Bi2O2Se (space group C2/c), (100) surface, 8.3 Å film
functional: hybrid DFT (HSE06)
electron affinity (EA): 2.48 eV

LiSnBr3 (11-20) (space group #161), d_slab = 10.8 Å
functional: DFT-PBEsol
electron affinity (EA): 3.76 eV